the elementary step CH₃* + O* → CH₂* + OH* on Rh(211) was studied in rev-vdW-DF2, where its dTS(C-H), breaking bond equals 1.35 Å, its H-O bond length in the transition state (forming bond) equals 1.29 Å, its ν_imag of the transition state (magnitude, slab frozen) equals 1446 1/cm, its q_Bader(ads) at the TS equals -0.81 e and its ΔE_ZPE‡ for the forward reaction equals -0.16 eV.